Calculated properties

## amorphous oxide with a metal composition of In:Ga:Zn = 2:3:1, Zn atom (neighbours O at 1.92, 1.93, 1.98 and 2.08 Å; nearest metal Ga at 2.84 Å), non-defective cell, melt-quench realization 6
DFT-r2SCAN results
remark: not checked against measurements; a learned potential made the glass
Zn 1s binding energy shift without final-state effects, relative to the Zn average in the defect-free film: 0.14 eV

## amorphous Ga-Zn-O with Ga:Zn = 1:2, Zn atom (bonded to 4 O; 3.95 Å from the defect) at interstitial H (charge -1; as a hydroxyl; nearest metals Zn at 2.4 Å, Ga at 2.6 Å, Zn at 2.6 Å, Ga at 2.6 Å and Zn at 3.0 Å)
DFT-r2SCAN results
remark: not checked against measurements; a learned potential made the glass; metals trap two of the electrons, and in HSE06 such forms are almost never as stable as charge +1; without the cell's charged background, about 0.2 eV higher per unit of positive charge; with the core hole its sign may differ
Zn 1s binding energy shift without final-state effects, relative to the Zn average in the defect-free film: -0.11 eV
initial-state Zn 1s core-level shift (CLS) from the same atom's binding energy in the pristine structure: -0.04 eV

## amorphous oxide with a metal composition of In:Ga:Zn = 1:1:2, Zn atom (bonded to 4 O; 3.42 Å from the defect) at an O vacancy (charge +2; the missing O was bonded to 1 Ga and 3 Zn; nearest metals Zn at 2.2 Å, Zn at 2.3 Å, Zn at 2.3 Å, Ga at 2.7 Å and Zn at 3.2 Å)
DFT-r2SCAN results
remark: not checked against measurements; a learned potential made the glass; without the cell's charged background, about 0.2 eV higher per unit of positive charge; with the core hole its sign may differ
Zn 1s binding energy shift without final-state effects, relative to the Zn average in the defect-free film: 0.00 eV
initial-state Zn 1s core-level shift (CLS) from the same atom's binding energy in the pristine structure: 0.12 eV

## amorphous InGaZnO4 of low density (5.24 g/cm³), Zn atom (bonded to 3 O; to 4 O without the defect; 3.61 Å from the defect) at interstitial H (charge -1; as a hydroxyl; nearest metals Zn at 2.6 Å, In at 2.7 Å, Ga at 3.4 Å, Ga at 3.5 Å and Zn at 3.6 Å)
DFT-r2SCAN results
remark: not checked against measurements; a learned potential made the glass; metals trap two of the electrons, and in HSE06 such forms are almost never as stable as charge +1; includes a lasting rearrangement of the glass; without the cell's charged background, about 0.2 eV higher per unit of positive charge; with the core hole its sign may differ
Zn 1s binding energy shift without final-state effects, relative to the Zn average in the defect-free film: 0.73 eV
initial-state Zn 1s core-level shift (CLS) from the same atom's binding energy in the pristine structure: 0.94 eV

## amorphous Ga-Zn oxide (Ga:Zn = 5:1), Zn atom (bonded to 4 O; to 5 O without the defect; 3.73 Å from the defect) at interstitial H (charge +1; as a hydroxyl; nearest metals Ga at 2.5 Å, Ga at 2.5 Å, Ga at 2.8 Å, Zn at 3.1 Å and Zn at 3.3 Å)
DFT-r2SCAN results
remark: not checked against measurements; a learned potential made the glass; without the cell's charged background, about 0.2 eV higher per unit of positive charge; with the core hole its sign may differ
Zn 1s binding energy shift without final-state effects, relative to the Zn average in the defect-free film: 0.15 eV
initial-state Zn 1s core-level shift (CLS) from the same atom's binding energy in the pristine structure: 0.24 eV

## amorphous In-Zn-O with In:Zn = 1:2, Zn atom (neighbours O at 1.97, 2.00, 2.16 and 2.17 Å; H at 1.76 Å; nearest metal Zn at 2.66 Å; 1.76 Å from the defect) at an O vacancy holding one H (charge -1; as H on metal; the missing O was bonded to 2 In and 2 Zn; nearest metals Zn at 1.9 Å, In at 1.9 Å, Zn at 2.4 Å, In at 2.6 Å and Zn at 3.0 Å)
DFT-r2SCAN results
remark: not checked against measurements; a learned potential made the glass; it may ionize in a larger cell; metals trap two of the electrons, and in HSE06 such forms are almost never as stable as charge +1; without the cell's charged background, about 0.2 eV higher per unit of positive charge; with the core hole its sign may differ
Zn 1s binding energy shift without final-state effects, relative to the Zn average in the defect-free film: 0.15 eV
initial-state Zn 1s core-level shift (CLS) from the same atom's binding energy in the pristine structure: 0.37 eV

## amorphous In-Zn-O with In:Zn = 1:3, Zn atom (bonded to 4 O; 2.77 Å from the defect) at interstitial H (charge +1; as a hydroxyl; nearest metals Zn at 2.3 Å, Zn at 2.5 Å, Zn at 2.5 Å, Zn at 2.5 Å and In at 2.6 Å)
DFT-r2SCAN results
remark: not checked against measurements; a learned potential made the glass; without the cell's charged background, about 0.2 eV higher per unit of positive charge; with the core hole its sign may differ
Zn 1s binding energy shift without final-state effects, relative to the Zn average in the defect-free film: -0.42 eV
initial-state Zn 1s core-level shift (CLS) from the same atom's binding energy in the pristine structure: 0.11 eV

## amorphous In-Zn-O with In:Zn = 1:5, Zn atom (bonded to 4 O; 3.33 Å from the defect) at an O vacancy (charge 0; the missing O was bonded to 4 Zn; nearest metals Zn at 1.7 Å, Zn at 1.8 Å, Zn at 1.9 Å, Zn at 2.1 Å and Zn at 3.2 Å)
DFT-r2SCAN results
remark: not checked against measurements; a learned potential made the glass; it may ionize in a larger cell; with the core hole its sign may differ
Zn 1s binding energy shift without final-state effects, relative to the Zn average in the defect-free film: 0.53 eV
initial-state Zn 1s core-level shift (CLS) from the same atom's binding energy in the pristine structure: 0.04 eV

## amorphous Ga-Zn-O with Ga:Zn = 2:1, Zn atom (bonded to 4 O; 3.52 Å from the defect) at an O vacancy (charge +2; the missing O was bonded to 2 Ga and 1 Zn; nearest metals Zn at 2.2 Å, Ga at 2.7 Å, Ga at 3.3 Å, Ga at 3.5 Å and Zn at 3.5 Å)
DFT-r2SCAN results
remark: not checked against measurements; a learned potential made the glass; without the cell's charged background, about 0.2 eV higher per unit of positive charge; with the core hole its sign may differ
Zn 1s binding energy shift without final-state effects, relative to the Zn average in the defect-free film: -0.26 eV
initial-state Zn 1s core-level shift (CLS) from the same atom's binding energy in the pristine structure: 0.12 eV